According to DFT-PBEsol, a neutral Al-on-Ge antisite defect in GeAl2O4 [Ama2] (42-atom cell) has a M_tot per cell of 1 μ_B and a largest atomic spin magnetic moment of 0.118 μ_B.

According to DFT (LDA), a Si substitutional on P (next to 2 Al and 2 B) in Al3GaB2P6 [C2] (1 in 18) (remark: doubtful: the moment doesn't fit the electron count, so bands are partly filled on this k-mesh) has a M_tot per cell of 0.848 μ_B and a largest atomic spin magnetic moment of 0.311 μ_B.

At the AM05 level, a Te substitutional on Sc in wolframite-type TaScO4 (1 in 8) shows a M_tot per cell of 0.998 μ_B and a largest atomic spin magnetic moment of 0.391 μ_B.

According to optB86b-vdW+U, V substituting for Si in CdI2-type SiS2 [P-3m1] (1 in 9) has a M_tot per cell of 1.088 μ_B and a largest atomic spin magnetic moment of 1.443 μ_B.

According to DFT-r2SCAN, a Sr substitutional on Ba in InOsBa2O6 [Fm-3m] (1 in 8) (remark: not the ground state) has a M_tot per cell of 12 μ_B and a largest atomic spin magnetic moment of 1.596 μ_B.

At the DFT-PBEsol level, a neutral vacant vanadium site in α-VLi7N4 (48-atom cell) shows a M_tot per cell of 5 μ_B and a largest atomic spin magnetic moment of 0.789 μ_B.

According to DFT-PBEsol, Ga substituting for Al in ScCr2AlS6 [R3] (1 in 4) has a M_tot per cell of 24 μ_B and a largest atomic spin magnetic moment of 2.706 μ_B.

According to r2SCAN+D3(BJ), a Ta substitutional on Sn (next to 6 Se) in SnHfS2Se2 [P3m1] (1 in 8) (remark: doubtful: the moment doesn't fit the electron count, so bands are partly filled on this k-mesh) has a M_tot per cell of 0.556 μ_B and a largest atomic spin magnetic moment of 0.213 μ_B.

According to BEEF-vdW, a neutral Hf interstitial in TaHf3VS10 [P3m1] (45-atom cell) (remark: doubtful) has a M_tot per cell of 3.292 μ_B.

According to PBEsol+SOC, Au substituting for Sn in α-PbO2-type SnO2 [Pbcn] (1 in 8) has a M_tot per cell of 0.987 μ_B, a largest atomic spin magnetic moment of 0.384 μ_B and a max. abs. orbital moment on a single atom of 0.176 μ_B.

According to r2SCAN+rVV10, Mn substituting for V in α-V2O5 [Pmmn] (12.5% Mn) has a M_tot per cell of 2 μ_B and a largest atomic spin magnetic moment of 1.655 μ_B.

According to PBEsol+SOC, an Er substitutional on Cr in hexagonal CrSi2 (1 in 9) (remark: doubtful) has a M_tot per cell of 2.163 μ_B, a largest atomic spin magnetic moment of 2.438 μ_B and a max. abs. orbital moment on a single atom of 2.846 μ_B.